DFT results

Within HSE06 on r²SCAN geometries, an O atom (bonded to 2 Ga and 1 Zn; 2.93 Å from the defect) at interstitial H (charge +1; as a hydroxyl; nearest metals Ga at 2.5 Å, Zn at 2.5 Å, Ga at 2.7 Å, Ga at 3.4 Å and In at 3.4 Å) in a-InGaZnO4 cooled at a rate of 270 × 10¹² K/s (remark: such values missed their lab check; a learned potential made the glass; the sign means little, as η is near 1) is found to have a C_Q (e²qQ/h) of ¹⁷O of 4.08 MHz.